Computed values

With DFT (PBEsol), we obtain for HfCoSi (F-43m) a formation energy from the elements of -0.63 eV atom⁻¹.